Calculated properties

Within r2SCAN meta-GGA, Al₃NiZr₂ (R-3m, rhombohedral) is found to have a G of 95 GPa and a Young's modulus of 230 GPa.
Within r2SCAN meta-GGA, SrCoAl4 (Pmma) is found to have a G of 50 GPa and a Young's modulus of 118 GPa.
cubic BaO₃Sn was studied in r2SCAN meta-GGA, where its G equals 103 GPa and its Young's modulus equals 253 GPa. As measured, BaO3Sn (Pm-3m) has a shear modulus of 99.9 GPa (cubic, ceramic, 298 K, about 95% dense) and a Young's modulus of 244 GPa (ceramic, 298 K, 95% dense).
Within r²SCAN+rVV10, KSe₄Tb (P4/nbm, tetragonal) is found to have a G of 26 GPa and a Young's modulus of 64 GPa.
Within r2SCAN meta-GGA, BiCLu₂ (P6₃/mmc, hexagonal) is found to have a G of 53 GPa and a Young's modulus of 133 GPa.
Within r²SCAN+rVV10, Li₂Se₃Sn₂ (P2₁/c, monoclinic) is found to have a G of 12 GPa and a Young's modulus of 31 GPa.
HfS (P4/nmm, tetragonal) was studied in r2SCAN meta-GGA, where its G equals 76 GPa and its Young's modulus equals 191 GPa.
Within DFT-LDA, Hf₂N₂Zr (R-3m, rhombohedral) is found to have a G of 129 GPa and a Young's modulus of 324 GPa.
Within r²SCAN+rVV10, In2SiSe (I-42d) is found to have a G of 23 GPa and a Young's modulus of 60 GPa.
Within r2SCAN meta-GGA, rutile O₂V is found to have a G of 121 GPa and a Young's modulus of 312 GPa.
SiTi₂ (I4/mcm, tetragonal) was studied in DFT-LDA, where its G equals 109 GPa and its Young's modulus equals 266 GPa.
CaF₆Sr₂ (Immm, orthorhombic) was studied in r²SCAN+rVV10, where its G equals 38 GPa and its Young's modulus equals 98 GPa.
FeK₂Li₃O₄ (P2₁/c, monoclinic) was studied in r²SCAN+U, where its G equals 37 GPa and its Young's modulus equals 93 GPa.
Within r2SCAN meta-GGA, NiAs-type AlAs (P63/mmc) is found to have a G of 42 GPa and a Young's modulus of 110 GPa. As measured, AlAs (F-43m) has a shear modulus of 44 GPa and a Young's modulus of 116 GPa.
Within r2SCAN meta-GGA, Ca₃O₁₄Ru₄Sr₃ (P1, triclinic) is found to have a G of 65 GPa and a Young's modulus of 173 GPa.
GeHfTe (P4/nmm, tetragonal) was studied in DFT (PBEsol), where its G equals 68 GPa and its Young's modulus equals 167 GPa.
Y2InAl2 (Cmmm) was studied in r2SCAN meta-GGA, where its G equals 45 GPa and its Young's modulus equals 112 GPa.
As₁₆CuSb₁₆Sn₁₅Zn₁₆ (P1, triclinic) was studied in r²SCAN+rVV10, where its G equals 24 GPa and its Young's modulus equals 64 GPa.
Within r2SCAN meta-GGA, Au₁₆MoY₁₅ (Fm-3m, cubic) is found to have a G of 32 GPa and a Young's modulus of 87 GPa.
chalcopyrite GeMgP₂ was studied in r2SCAN meta-GGA, where its G equals 35 GPa and its Young's modulus equals 91 GPa.
Within r²SCAN+rVV10, InZr (P4/mmm, tetragonal) is found to have a G of 57 GPa and a Young's modulus of 145 GPa.
Co₂Lu₂O₇ (Fd-3m, cubic) was studied in r2SCAN meta-GGA, where its G equals 100 GPa and its Young's modulus equals 260 GPa.
Within r2SCAN meta-GGA, SiTe₃₁Zr₃₂ (Cm, monoclinic) is found to have a G of 49 GPa and a Young's modulus of 125 GPa.
Within r²SCAN+rVV10, RhGa15Bi8P8 (C2) is found to have a G of 35 GPa and a Young's modulus of 88 GPa.